Q: What does PBEsol on r2SCAN geometries give for solute In atoms in ZrB₂ (P6/mmm) (rich limits from the elemental reference phases or the onset of spontaneous vacancy formation, neglecting secondary compound phases) (remark: the same calculation in r2SCAN missed its lab check; may not be converged with the cell's size; this route is in doubt)?
A: The equilibrium activation energy for diffusion by the Zr vacancy mechanism, relative to its most stable site (Zr-rich limit) is 11.66 eV and the Q (V_Zr mechanism, equilibrium, B-rich, from the most stable site) is 7.68 eV.